{"compound": "ferroelectric Pca2_1 Hf0.5Zr0.5O2(001) film sandwiched between Ti-terminated TiN(111) electrodes under short-circuit conditions", "system": "8 cation planes thick, ordered alloy, rock-salt TiN strained to fit the film, abrupt single-domain model, polarization counted from cubic fluorite, with 1/6 O removed for each outermost cation at its top interface, at the bottom electrode", "method": "PBEsol with a finer k-mesh on r2SCAN+rVV10 geometries", "remark": "the same calculation in r2SCAN+rVV10 missed its lab check; a band edge is near the Fermi level in r2SCAN+rVV10, so carriers may spill into the film; includes any change in the interface's bonding", "ΔφBn on switching P from pointing toward the electrode to pointing away from it [eV]": 0.25}
{"compound": "short-circuited Au(001)/KNbO3(001)/Au(001) capacitor with a tetragonal P4mm film", "system": "17 cation planes thick, ending in KO, fcc Au strained to fit the film, abrupt single-domain model", "method": "PBEsol on r2SCAN+rVV10 geometries", "remark": "the same calculation in r2SCAN+rVV10 missed its lab check; a band edge is near the Fermi level in r2SCAN+rVV10, so carriers may spill into the film; includes any change in the interface's bonding", "ΔφBn on switching P from pointing toward the electrode to pointing away from it [eV]": 0.33}
{"compound": "a shorted capacitor of wurtzite AlN (0001) between VN(110) electrodes", "system": "8 cation planes thick, rock-salt VN strained to fit the film, abrupt single-domain model", "method": "LDA on r2SCAN+rVV10 geometries", "remark": "the same calculation in r2SCAN+rVV10 missed its lab check; the electrode is strained by up to 7.3%; an electrode reconstructed; includes any change in the interface's bonding", "ΔφBn on switching P from pointing toward the electrode to pointing away from it [eV]": 0.46}
{"compound": "zero-bias MIM junction of FE Hf0.5Zr0.5O2(001) (Pca2_1) with Mo(110) on both sides", "system": "8 cation planes thick, ordered alloy, bcc Mo strained to fit the film, abrupt single-domain model, polarization counted from cubic fluorite, with 1/6 O removed for each outermost cation at its top interface, at the top electrode", "method": "r2SCAN+rVV10", "remark": "this method missed its lab check; includes any change in the interface's bonding", "ΔφBn on switching P from pointing toward the electrode to pointing away from it [eV]": 0.18, "electron barrier for polarization away from the electrode minus that for polarization toward it, with the difference scaled to a thick film [eV]": 0.18, "effective screening length λ_eff [Å]": 0.015}
{"compound": "a shorted capacitor of wurtzite Al0.67Sc0.33N (0001) between Ti-ended TiN(111) electrodes", "system": "8 cation planes thick, ordered alloy with zigzag chains of the rarer cation, at +1% biaxial strain, rock-salt TiN strained to fit the film, abrupt single-domain model", "method": "RPBE on r2SCAN+rVV10 geometries", "remark": "the same calculation in r2SCAN+rVV10 missed its lab check; includes any change in the interface's bonding", "ΔφBn on switching P from pointing toward the electrode to pointing away from it [eV]": -0.97}
{"compound": "short-circuited Pt(001)/BaTiO3(001)/Pt(001) capacitor with a tetragonal P4mm film", "system": "13 cation planes thick, ending in TiO2, fcc Pt strained to fit the film, abrupt single-domain model", "method": "r2SCAN+rVV10", "remark": "this method missed its lab check; carriers spilled into the film in r2SCAN+rVV10, so barriers and fields reflect a pinned band edge, not the interface; includes any change in the interface's bonding", "ΔφBn on switching P from pointing toward the electrode to pointing away from it [eV]": 0.54, "electron barrier for polarization away from the electrode minus that for polarization toward it, with the difference scaled to a thick film [eV]": 0.91, "effective screening length λ_eff [Å]": 0.117}
{"compound": "NbN/Al0.67Sc0.33N/NbN stack in short circuit ((0001)-oriented wurtzite film, Nb-terminated (111) electrodes)", "system": "8-cation-plane alloy slab with ordered zigzag chains of the minor cation, NbN in the NaCl structure epitaxially strained to the slab, atomically abrupt contacts, no domain walls", "method": "r2SCAN+rVV10", "remark": "this method missed its lab check; the electrode is strained by up to 5.0%; includes any change in the interface's bonding", "ΔφBn on switching P from pointing toward the electrode to pointing away from it [eV]": 0.62, "electron barrier for polarization away from the electrode minus that for polarization toward it, with the difference scaled to a thick film [eV]": 0.65, "effective screening length λ_eff [Å]": 0.027}
{"compound": "short-circuited SrRuO3/BaTiO3/SrRuO3 (001) capacitor with a tetragonal P4mm film and SrO-terminated electrodes", "system": "thickness 17 cation planes, terminated by TiO2, in-plane biaxial strain -3%, SrRuO3 in the cubic perovskite structure strained to match the ferroelectric, abrupt junctions, single-domain state", "method": "PBEsol with a finer k-mesh on r2SCAN+rVV10 geometries", "remark": "the same calculation in r2SCAN+rVV10 missed its lab check; sensitive to spin; carriers spilled into the film in r2SCAN+rVV10, so barriers and fields reflect a pinned band edge, not the interface; includes any change in the interface's bonding", "ΔφBn on switching P from pointing toward the electrode to pointing away from it [eV]": 1.23}
{"compound": "short-circuited SrVO3/PbTiO3/SrVO3 (001) capacitor with a tetragonal P4mm film and VO2-terminated electrodes", "system": "single-domain PbO-terminated slab, 17 cation layers thick, cubic perovskite SrVO3 constrained to the slab's in-plane lattice, abrupt contacts", "method": "r2SCAN+rVV10", "remark": "this method missed its lab check; carriers spilled into the film in r2SCAN+rVV10, so barriers and fields reflect a pinned band edge, not the interface; includes any change in the interface's bonding", "ΔφBn on switching P from pointing toward the electrode to pointing away from it [eV]": 1.15, "electron barrier for polarization away from the electrode minus that for polarization toward it, with the difference scaled to a thick film [eV]": 1.47, "effective screening length λ_eff [Å]": 0.071}
{"compound": "ferroelectric Pca2_1 Hf0.5Zr0.5O2(001) film sandwiched between Hf-terminated HfN(111) electrodes under short-circuit conditions", "system": "film thickness 8 cation planes, ordered cation arrangement, misfit strain taken up by rock-salt HfN, sharp interfaces, no domain walls, P measured from cubic fluorite", "method": "RPBE on r2SCAN+rVV10 geometries", "remark": "the same calculation in r2SCAN+rVV10 missed its lab check; the electrode is strained by up to 5.3%; includes any change in the interface's bonding", "ΔφBn on switching P from pointing toward the electrode to pointing away from it [eV]": 0.30}
{"compound": "short-circuited metal-insulator-metal stack (metal: Pt(111), insulator: wurtzite Al0.67Sc0.33N(0001))", "system": "8 cation planes thick, ordered alloy with zigzag chains of the rarer cation, fcc Pt strained to fit the film, abrupt single-domain model, with 1/3 N added for each outermost cation at its top interface, at the top electrode", "method": "spin-polarized r2SCAN+rVV10 on geometries relaxed without spin", "remark": "the same calculation in r2SCAN+rVV10 missed its lab check; includes any change in the interface's bonding", "ΔφBn on switching P from pointing toward the electrode to pointing away from it [eV]": 0.09}
{"compound": "short-circuited Ir(001)/Hf0.5Zr0.5O2(001)/Ir(001) capacitor with the film in the ferroelectric Pca2_1 phase", "system": "single-domain ordered-alloy film of 8 cation layers, abrupt interfaces, fcc-Ir coherently strained to the film, cubic fluorite as the polarization reference", "method": "PBEsol on r2SCAN+rVV10 geometries", "remark": "the same calculation in r2SCAN+rVV10 missed its lab check; the electrode is strained by up to 7.4%; an electrode reconstructed; includes any change in the interface's bonding", "ΔφBn on switching P from pointing toward the electrode to pointing away from it [eV]": -0.43}
{"compound": "zero-bias MIM junction of FE Hf0.5Zr0.5O2(001) (Pca2_1) with V(110) on both sides", "system": "8 cation layers, ordered cation arrangement, mismatch taken up by straining the bcc V, abrupt interfaces, no domain walls, P = 0 taken at cubic fluorite", "method": "spin-polarized r2SCAN+rVV10 on geometries relaxed without spin", "remark": "the same calculation in r2SCAN+rVV10 missed its lab check; includes any change in the interface's bonding", "ΔφBn on switching P from pointing toward the electrode to pointing away from it [eV]": 0.51}
{"compound": "short-circuited metal-insulator-metal stack (metal: Pt(111), insulator: wurtzite Zn0.67Mg0.33O(0001))", "system": "tFE = 8 cation layers, ordered alloy (minority-cation zigzag chains), Pt (fcc) strained to the FE, abrupt interfaces, single domain", "method": "r2SCAN+rVV10", "remark": "this method missed its lab check; includes any change in the interface's bonding", "ΔφBn on switching P from pointing toward the electrode to pointing away from it [eV]": -0.58, "electron barrier for polarization away from the electrode minus that for polarization toward it, with the difference scaled to a thick film [eV]": -0.57, "effective screening length λ_eff [Å]": -0.030}
{"compound": "a shorted capacitor of tetragonal (P4mm) PbTiO3 (001) between SrO-ended SrRuO3(001) electrodes", "system": "21 cation planes thick, ending in TiO2, cubic perovskite SrRuO3 strained to fit the film, abrupt single-domain model", "method": "spin-polarized r2SCAN+rVV10 on geometries relaxed without spin", "remark": "the same calculation in r2SCAN+rVV10 missed its lab check; sensitive to spin; carriers spilled into the film in r2SCAN+rVV10, so barriers and fields reflect a pinned band edge, not the interface; includes any change in the interface's bonding", "ΔφBn on switching P from pointing toward the electrode to pointing away from it [eV]": 1.55}
{"compound": "short-circuited metal-insulator-metal stack (metal: Al(111), insulator: wurtzite Al0.67Sc0.33N(0001))", "system": "tFE = 10 cation layers, ordered alloy (minority-cation zigzag chains), Al (fcc) strained to the FE, abrupt interfaces, single domain", "method": "RPBE on r2SCAN+rVV10 geometries", "remark": "the same calculation in r2SCAN+rVV10 missed its lab check; an electrode reconstructed; includes any change in the interface's bonding", "ΔφBn on switching P from pointing toward the electrode to pointing away from it [eV]": -0.15}
{"compound": "a shorted capacitor of polar (Pca21) Hf0.5Zr0.5O2 (111) between Ru(0001) electrodes", "system": "6 cation planes thick, ordered alloy, at -1% biaxial strain, hcp Ru strained to fit the film, abrupt single-domain model, polarization counted from cubic fluorite", "method": "PBEsol with a finer k-mesh on r2SCAN+rVV10 geometries", "remark": "the same calculation in r2SCAN+rVV10 missed its lab check; includes any change in the interface's bonding", "ΔφBn on switching P from pointing toward the electrode to pointing away from it [eV]": -0.20}
{"compound": "a shorted capacitor of tetragonal (P4mm) KNbO3 (001) between Rh(001) electrodes", "system": "17 cation planes thick, ending in KO, fcc Rh strained to fit the film, abrupt single-domain model", "method": "r2SCAN+rVV10", "remark": "this method missed its lab check; a band edge is near the Fermi level in r2SCAN+rVV10, so carriers may spill into the film; includes any change in the interface's bonding", "ΔφBn on switching P from pointing toward the electrode to pointing away from it [eV]": 0.65, "electron barrier for polarization away from the electrode minus that for polarization toward it, with the difference scaled to a thick film [eV]": 0.80, "effective screening length λ_eff [Å]": 0.093}
{"compound": "short-circuited LaNiO3/BaTiO3/LaNiO3 (001) capacitor with a tetragonal P4mm film and LaO-terminated electrodes", "system": "single-domain TiO2-terminated slab, 17 cation layers thick, cubic perovskite LaNiO3 constrained to the slab's in-plane lattice, abrupt contacts", "method": "PBEsol with a finer k-mesh on r2SCAN+rVV10 geometries", "remark": "the same calculation in r2SCAN+rVV10 missed its lab check; carriers spilled into the film in r2SCAN+rVV10, so barriers and fields reflect a pinned band edge, not the interface; includes any change in the interface's bonding", "ΔφBn on switching P from pointing toward the electrode to pointing away from it [eV]": 0.68}
{"compound": "zero-bias MIM junction of FE Hf0.5Zr0.5O2(001) (Pca2_1) with W(110) on both sides", "system": "8 cation planes thick, ordered alloy, bcc W strained to fit the film, abrupt single-domain model, polarization counted from cubic fluorite, with Y in place of all the outermost cations and 1/2 O removed for each outermost cation at its top interface, at the bottom electrode", "method": "PBEsol with a finer k-mesh on r2SCAN+rVV10 geometries", "remark": "the same calculation in r2SCAN+rVV10 missed its lab check; includes any change in the interface's bonding", "ΔφBn on switching P from pointing toward the electrode to pointing away from it [eV]": -0.45}
{"compound": "a shorted capacitor of tetragonal (P4mm) PbTiO3 (001) between Cu(001) electrodes", "system": "17 cation planes thick, ending in PbO, fcc Cu strained to fit the film, abrupt single-domain model", "method": "LDA on r2SCAN+rVV10 geometries", "remark": "the same calculation in r2SCAN+rVV10 missed its lab check; the electrode is strained by up to 8.7%; a band edge is near the Fermi level in r2SCAN+rVV10, so carriers may spill into the film; includes any change in the interface's bonding", "ΔφBn on switching P from pointing toward the electrode to pointing away from it [eV]": 1.04}
{"compound": "NbN/Ga0.67Sc0.33N/NbN stack in short circuit ((0001)-oriented wurtzite film, Nb-terminated (111) electrodes)", "system": "8-cation-plane alloy slab with ordered zigzag chains of the minor cation, NbN in the NaCl structure epitaxially strained to the slab, atomically abrupt contacts, no domain walls", "method": "PBEsol on r2SCAN+rVV10 geometries", "remark": "the same calculation in r2SCAN+rVV10 missed its lab check; the electrode is strained by up to 6.2%; includes any change in the interface's bonding", "ΔφBn on switching P from pointing toward the electrode to pointing away from it [eV]": 0.17}
{"compound": "short-circuited MIM structure (insulator: wurtzite AlN(0001), electrodes: RuAl(110))", "system": "8 cation layers, CsCl-type RuAl pseudomorphic to the film, single ferroelectric domain, abrupt junctions", "method": "PBEsol with a finer k-mesh on r2SCAN+rVV10 geometries", "remark": "the same calculation in r2SCAN+rVV10 missed its lab check; the electrode is strained by up to 6.2%; an electrode reconstructed; includes any change in the interface's bonding", "ΔφBn on switching P from pointing toward the electrode to pointing away from it [eV]": -0.29}
{"compound": "short-circuited metal-insulator-metal stack (metal: Mo(111), insulator: wurtzite Al0.86Sc0.14N(0001))", "system": "thickness 8 cation layers, zigzag-chain ordering of the minority cation, bcc-Mo strained to the film's in-plane lattice, single domain, abrupt interfaces", "method": "r2SCAN+rVV10", "remark": "this method missed its lab check; the electrode is strained by up to 5.8%; includes any change in the interface's bonding", "ΔφBn on switching P from pointing toward the electrode to pointing away from it [eV]": 0.24, "electron barrier for polarization away from the electrode minus that for polarization toward it, with the difference scaled to a thick film [eV]": 0.24, "effective screening length λ_eff [Å]": 0.009}
{"compound": "shorted capacitor of polar (Pca21) Hf0.5Zr0.5O2 (001) on Ti-ended TiN(111) and under W(110)", "system": "8 cation planes thick, ordered alloy, rock-salt TiN and bcc W strained to fit the film, abrupt single-domain model, polarization counted from cubic fluorite, at the bottom electrode", "method": "spin-polarized r2SCAN+rVV10 on geometries relaxed without spin", "remark": "the same calculation in r2SCAN+rVV10 missed its lab check; includes any change in the interface's bonding", "ΔφBn on switching P from pointing toward the electrode to pointing away from it [eV]": 0.69}
{"compound": "MFM capacitor of tetragonal (P4mm) PbTiO3 (001) with its Ni-terminated NiAl(001) top and bottom electrodes shorted", "system": "17 cation layers, TiO2-terminated, CsCl-type NiAl strained to match the film, abrupt interfaces, single domain", "method": "PBEsol on r2SCAN+rVV10 geometries", "remark": "the same calculation in r2SCAN+rVV10 missed its lab check; carriers spilled into the film in r2SCAN+rVV10, so barriers and fields reflect a pinned band edge, not the interface; includes any change in the interface's bonding", "ΔφBn on switching P from pointing toward the electrode to pointing away from it [eV]": 0.97}
{"compound": "zero-bias MIM junction of FE ZrO2(001) (Pca2_1) with V(110) on both sides", "system": "monodomain film of 8 cation layers, body-centered cubic vanadium strained to match it, abrupt interfaces, cubic fluorite as the nonpolar reference", "method": "LDA on r2SCAN+rVV10 geometries", "remark": "the same calculation in r2SCAN+rVV10 missed its lab check; a band edge is near the Fermi level in r2SCAN+rVV10, so carriers may spill into the film; includes any change in the interface's bonding", "ΔφBn on switching P from pointing toward the electrode to pointing away from it [eV]": 0.47}
{"compound": "a shorted capacitor of polar (Pca21) Hf0.5Zr0.5O2 (001) between Ta-ended TaN(111) electrodes", "system": "6 cation planes thick, ordered alloy, rock-salt TaN strained to fit the film, abrupt single-domain model, polarization counted from cubic fluorite", "method": "TASK on r2SCAN+rVV10 geometries", "remark": "the same calculation in r2SCAN+rVV10 missed its lab check; the film is so thin that its interfaces distort its middle; an electrode reconstructed; includes any change in the interface's bonding", "ΔφBn on switching P from pointing toward the electrode to pointing away from it [eV]": -0.68}
{"compound": "short-circuited Al(001)/KNbO3(001)/Al(001) capacitor with a tetragonal P4mm film", "system": "17 cation planes thick, ending in KO, fcc Al strained to fit the film, abrupt single-domain model", "method": "RPBE on r2SCAN+rVV10 geometries", "remark": "the same calculation in r2SCAN+rVV10 missed its lab check; an electrode reconstructed; sensitive to the k-mesh; carriers spilled into the film in r2SCAN+rVV10, so barriers and fields reflect a pinned band edge, not the interface; includes any change in the interface's bonding", "ΔφBn on switching P from pointing toward the electrode to pointing away from it [eV]": 0.25}
{"compound": "a shorted capacitor of tetragonal (P4mm) BaTiO3 (001) between SrO-ended SrVO3(001) electrodes", "system": "17 cation planes thick, ending in TiO2, cubic perovskite SrVO3 strained to fit the film, abrupt single-domain model", "method": "PBEsol on r2SCAN+rVV10 geometries", "remark": "the same calculation in r2SCAN+rVV10 missed its lab check; sensitive to spin; carriers spilled into the film in r2SCAN+rVV10, so barriers and fields reflect a pinned band edge, not the interface; includes any change in the interface's bonding", "ΔφBn on switching P from pointing toward the electrode to pointing away from it [eV]": 0.54}
{"compound": "wurtzite Al0.67Sc0.33N(0001) capacitor with Hf(0001) electrodes under short-circuit boundary conditions", "system": "thickness: 8 cation planes, alloy ordering: zigzag chains of the minority cation, electrodes: hcp Hf strained to the film, domain state: single", "method": "LDA on r2SCAN+rVV10 geometries", "remark": "the same calculation in r2SCAN+rVV10 missed its lab check; an interface reacted; a band edge is near the Fermi level in r2SCAN+rVV10, so carriers may spill into the film; includes any change in the interface's bonding", "ΔφBn on switching P from pointing toward the electrode to pointing away from it [eV]": -0.66}
{"compound": "short-circuited Rh(111)/Hf0.5Zr0.5O2(111)/Rh(111) capacitor with the film in the ferroelectric Pca2_1 phase", "system": "single-domain ordered-alloy film of 6 cation layers, abrupt interfaces, fcc-Rh coherently strained to the film, cubic fluorite as the polarization reference", "method": "RPBE on r2SCAN+rVV10 geometries", "remark": "the same calculation in r2SCAN+rVV10 missed its lab check; includes any change in the interface's bonding", "ΔφBn on switching P from pointing toward the electrode to pointing away from it [eV]": -0.09}